First-principles data

compound, symmetry, system, functional, volume per atom [Å³ per atom]
orthorhombic Ga₄AlAs₅, #44, +2.25% axial strain in the [010] direction, GFN1-xTB (tight binding), 23.8